TlAgTeCl6 (P312)
functional: r2SCAN+rVV10
electric field gradient Vzz at Tl: -0.79 ×10²¹ V/m²
ηQ(Tl): 0.00
electric field gradient Vzz at Ag: 1.30 ×10²¹ V/m²
ηQ(Ag): 0.00
electric field gradient Vzz at Te: 0.182 ×10²¹ V/m²
ηQ(Te): 0.00

SmNi2P2 (I4/mmm)
functional: r2SCAN
average volume of samarium atoms by Bader partitioning: 16.4 Å³
average volume of nickel atoms by Bader partitioning: 11.4 Å³
average volume of phosphorus atoms by Bader partitioning: 16.3 Å³

FrCr3S5 (C2/m)
functional: r2SCAN
electron effective mass me* at 17° from the (001) normal: 0.84 mₑ
electron effective mass along the b axis: 2.1 mₑ
me* at 17° from a: 5.7 mₑ

Pb2Cu10O4(SeO3)4Cl7 (Cm)
functional: r2SCAN+U+rVV10
average volume of lead atoms by Bader partitioning: 24.7 Å³
average volume of copper atoms by Bader partitioning: 11.6 Å³
average volume of selenium atoms by Bader partitioning: 16.8 Å³
average volume of chlorine atoms by Bader partitioning: 31.0 Å³
average volume of oxygen atoms by Bader partitioning: 13.3 Å³

Mg2Ga2Te5 (P-3m1)
functional: r2SCAN+rVV10
ΔE(VB1–VB2): 0.00 eV

VRh2Pt (P4/mmm)
functional: r2SCAN
elastic constant C11: 413 GPa
elastic constant C12: 181 GPa
elastic constant C13: 195 GPa
elastic constant C33: 422 GPa
elastic constant C44: 189 GPa
elastic constant C66: 183 GPa

CaPt2Sn (P63/mmc)
functional: r2SCAN
mean atomic volume: 20.3 A^3/atom

CaZn2(BO3)2 (P-3)
functional: r2SCAN+rVV10
CBM effective mass: 0.61 mₑ